amorphous InGaZnO4 of low density (5.53 g/cm³), In atom (bonded to 5 O; to 6 O without the defect; 2.38 Å from the defect) at an O vacancy (charge 0; the missing O was bonded to 3 In and 1 Ga; nearest metals In at 2.2 Å, Ga at 2.2 Å, In at 2.4 Å, In at 2.8 Å and In at 3.0 Å) | r2SCAN (remark: such values missed their lab check, which had only other elements; a learned potential made the glass) | ¹¹⁵In nuclear quadrupole coupling constant (C_Q): 138 MHz | asymmetry parameter η of the electric field gradient tensor: 0.81
In2O3 (amorphous), In atom (bonded to 5 O at 2.04 to 2.55 Å), quenched sample no. 2, free of defects | LAK on r²SCAN geometries (remark: such values missed their lab check, which had only other elements; a learned potential made the glass) | ¹¹⁵In nuclear quadrupole coupling constant (C_Q): 298 MHz
amorphous In-Ga-Zn oxide (In:Ga:Zn = 5:1:6), In atom (with a share of the trapped electrons; neighbours O at 2.15, 2.19, 2.30 and 2.46 Å; nearest metal Zn at 2.64 Å; 4.89 Å from the defect) at interstitial H (charge -1; as a hydroxyl; nearest metals Zn at 2.1 Å, In at 2.4 Å, Zn at 2.5 Å, Zn at 2.6 Å and Zn at 2.9 Å) | r2SCAN (remark: such values missed their lab check, which had only other elements; a learned potential made the glass; the structure isn't a minimum in HSE06; it may ionize in a larger cell; metals trap two of the electrons, and in HSE06 such forms are almost never as stable as charge +1; includes a lasting rearrangement of the glass) | ¹¹⁵In nuclear quadrupole coupling constant (C_Q): -285 MHz | asymmetry parameter η of the electric field gradient tensor: 0.28
amorphous In-Ga-Zn-O (In:Ga:Zn = 2:1:1), In atom (bonded to 6 O at 2.15 to 2.27 Å), quenched sample no. 1, free of defects | r²SCAN with semicore states (remark: such values missed their lab check, which had only other elements; a learned potential made the glass) | ¹¹⁵In nuclear quadrupole coupling constant (C_Q): -169 MHz
amorphous In-Ga-Zn-O (In:Ga:Zn = 3:1:2), In atom (bonded to 5 O at 2.04 to 2.23 Å), quenched sample no. 7, free of defects | r2SCAN (remark: such values missed their lab check, which had only other elements; a learned potential made the glass) | ¹¹⁵In nuclear quadrupole coupling constant (C_Q): 249 MHz | asymmetry parameter η of the electric field gradient tensor: 0.55
indium gallium oxide (amorphous, 1 In per 1 Ga), In atom (bonded to 6 O at 2.06 to 2.40 Å), quenched sample no. 2, free of defects | HSE06 on r²SCAN geometries (remark: such values missed their lab check, which had only other elements; a learned potential made the glass) | ¹¹⁵In nuclear quadrupole coupling constant (C_Q): 263 MHz
amorphous In-Ga-Zn-O (In:Ga:Zn = 4:2:3), In atom (bonded to 5 O; 3.60 Å from the defect) at an O vacancy holding one H (charge -1; as H on metal; the missing O was bonded to 1 In, 1 Ga and 1 Zn; nearest metals Ga at 1.4 Å, In at 1.8 Å, Zn at 2.2 Å, In at 3.2 Å and Zn at 3.3 Å) | HSE06 on r²SCAN geometries (remark: such values missed their lab check, which had only other elements; a learned potential made the glass; it may ionize in a larger cell; metals trap two of the electrons, and in HSE06 such forms are almost never as stable as charge +1) | ¹¹⁵In nuclear quadrupole coupling constant (C_Q): 213 MHz
amorphous In-Ga-Zn-O (In:Ga:Zn = 10:1:1), In atom (bonded to 6 O; 3.64 Å from the defect) at interstitial H (charge -1; as a hydroxyl; nearest metals Zn at 2.3 Å, Ga at 2.4 Å, In at 2.6 Å, In at 2.6 Å and In at 2.9 Å) | LAK on r²SCAN geometries (remark: such values missed their lab check, which had only other elements; a learned potential made the glass; it may ionize in a larger cell; metals trap two of the electrons, and in HSE06 such forms are almost never as stable as charge +1; includes a lasting rearrangement of the glass; the sign means little, as η is near 1) | ¹¹⁵In nuclear quadrupole coupling constant (C_Q): -121 MHz
amorphous In-Zn oxide (In:Zn = 5:1), In atom (bonded to 6 O; 3.93 Å from the defect) at an O vacancy holding one H (charge +1; as H on metal; the missing O was bonded to 3 In; nearest metals In at 2.1 Å, In at 2.3 Å, In at 2.5 Å, In at 3.1 Å and In at 3.2 Å) | LAK on r²SCAN geometries (remark: such values missed their lab check, which had only other elements; a learned potential made the glass) | ¹¹⁵In nuclear quadrupole coupling constant (C_Q): 93 MHz
amorphous In-Ga-Zn oxide (In:Ga:Zn = 1:1:2), In atom (bonded to 5 O at 2.04 to 2.23 Å), defect-free, quenched sample 2 | r2SCAN (remark: such values missed their lab check, which had only other elements; a learned potential made the glass; the sign means little, as η is near 1) | ¹¹⁵In nuclear quadrupole coupling constant (C_Q): -311 MHz | asymmetry parameter η of the electric field gradient tensor: 0.92
indium gallium oxide (amorphous, 2 In per 1 Ga), In atom (bonded to 6 O at 2.05 to 2.45 Å), quenched sample no. 2, free of defects | HSE06 on r²SCAN geometries (remark: such values missed their lab check, which had only other elements; a learned potential made the glass) | ¹¹⁵In nuclear quadrupole coupling constant (C_Q): 342 MHz
amorphous In-Ga oxide (In:Ga = 3:1), In atom (bonded to 6 O at 2.13 to 2.36 Å), defect-free, quenched sample 2 | r2SCAN (remark: such values missed their lab check, which had only other elements; a learned potential made the glass) | ¹¹⁵In nuclear quadrupole coupling constant (C_Q): 190 MHz | asymmetry parameter η of the electric field gradient tensor: 0.87
amorphous In-Ga-Zn-O (In:Ga:Zn = 2:1:2), In atom (with a share of the trapped electrons; neighbours O at 2.15, 2.15, 2.17 and 2.20 Å; nearest metal Zn at 2.73 Å; 1.88 Å from the defect) at an O vacancy (charge 0; the missing O was bonded to 1 In, 1 Ga and 2 Zn; nearest metals Zn at 1.5 Å, Ga at 1.7 Å, In at 1.9 Å, Zn at 2.6 Å and Zn at 3.6 Å) | HSE06 on r²SCAN geometries (remark: such values missed their lab check, which had only other elements; a learned potential made the glass) | ¹¹⁵In nuclear quadrupole coupling constant (C_Q): -83 MHz | asymmetry parameter η of the electric field gradient tensor: 0.63
amorphous In-Ga-Zn oxide (In:Ga:Zn = 2:2:1), In atom (bonded to 6 O at 2.05 to 2.39 Å), defect-free, quenched sample 3 | HSE06 on r²SCAN geometries (remark: such values missed their lab check, which had only other elements; a learned potential made the glass) | ¹¹⁵In nuclear quadrupole coupling constant (C_Q): 231 MHz
amorphous In-Ga-Zn-O (In:Ga:Zn = 3:1:1), In atom (bonded to 6 O at 2.07 to 2.36 Å), quenched sample no. 2, free of defects | LAK on r²SCAN geometries (remark: such values missed their lab check, which had only other elements; a learned potential made the glass) | ¹¹⁵In nuclear quadrupole coupling constant (C_Q): 206 MHz